Within ωB97M-V/SMD//B3LYP-D4 with no outer waters, [NbO(C₆H₅O₂)(OH)₂(H₂O)] dissolved in water (distorted octahedral, singlet, ligand bound by 1 phenolic O and 1 phenolic OH, protonated at coordinated phenolic O; ligand, in any protonation state: catecholate) is found to have an IAO net charge q(Nb) of 1.80 e, an intrinsic atomic orbital charge on the catecholate ligand of -0.42 e, a mean IAO partial charge on the OH ligands of -0.43 e, an IAO charge on the oxo ligand of -0.70 e, a q_IAO(H2O ligand) of 0.17 e and a q_IAO(most positive H) of 0.440 e.

Within ωB97M-V/SMD//B3LYP-D4 with no outer waters, [NbOCl₂(OH)(H₂O)₂] dissolved in water (distorted octahedral, singlet) is found to have an IAO net charge q(Nb) of 1.60 e, an IAO charge per coordinated Cl (avg.) of -0.49 e, an IAO charge on the oxo ligand of -0.59 e, an IAO charge on the hydroxide ligand of -0.32 e, a mean IAO partial charge on the H₂O ligands of 0.15 e and a q_IAO(most positive H) of 0.443 e.

NbOCl(OH)₄²⁻ (aq) (distorted octahedral, singlet) was studied in ωB97M-V/SMD//B3LYP-D4 with no outer waters, where its IAO net charge q(Nb) equals 1.76 e, its Knizia IAO charge on the ligated Cl atom equals -0.81 e, its mean IAO partial charge on the OH ligands equals -0.55 e, its IAO charge on the oxo ligand equals -0.77 e and its q_IAO(most positive H) equals 0.382 e.

the monoanion [NbOCl(OH)₃(H₂O)]⁻ in water solution (distorted octahedral, singlet) was studied in ωB97M-V/SMD//B3LYP-D4 with no outer waters, where its IAO net charge q(Nb) equals 1.75 e, its Knizia IAO charge on the ligated Cl atom equals -0.77 e, its mean IAO partial charge on the OH ligands equals -0.47 e, its IAO charge on the oxo ligand equals -0.71 e, its q_IAO(H2O ligand) equals 0.16 e and its q_IAO(most positive H) equals 0.434 e.

[NbO(C₃H₂O₄)(OH)(H₂O)₂] dissolved in water (distorted octahedral, singlet, ligand bound by 2 carboxyl O; ligand, in any protonation state: malonate) was studied in ωB97M-V/SMD//B3LYP-D4 with no outer waters, where its IAO net charge q(Nb) equals 1.84 e, its intrinsic atomic orbital charge on the malonate ligand equals -1.20 e, its mean IAO partial charge on the H₂O ligands equals 0.18 e, its IAO charge on the hydroxide ligand equals -0.38 e, its IAO charge on the oxo ligand equals -0.63 e and its q_IAO(most positive H) equals 0.455 e.